r²SCAN gives InAlPSb [R3m] a density of 4.448 g/cm³, a mean distance to the nearest neighbour of 2.582 Å, a lattice constant a of 4.255 Å, a lattice constant c of 42.08 Å and a mean distance from the P site to its 4 nearest neighbours of 2.563 Å.
r²SCAN gives In₄BAs₅ [Imm2] a density of 5.596 g/cm³, a mean distance to the nearest neighbour of 2.423 Å, a lattice constant a of 4.112 Å, a lattice constant b of 20.73 Å, a lattice constant c of 5.880 Å and a mean distance from the B site to its 4 nearest neighbours of 2.217 Å.
r²SCAN gives Cd₂SSe [P6₃mc] a density of 5.149 g/cm³, a mean distance to the nearest neighbour of 2.573 Å, a lattice constant a of 4.245 Å, a lattice constant c of 13.88 Å and a mean distance from the Cd site to its 4 nearest neighbours of 2.602 Å.
r²SCAN predicts that TlIn₂Hf [I4̄m2] has a density of 11.23 g/cm³, a mean distance to the nearest neighbour of 3.022 Å, a lattice constant a of 4.273 Å, a lattice constant c of 9.918 Å and a mean distance from the Tl site to its 12 nearest neighbours of 3.189 Å.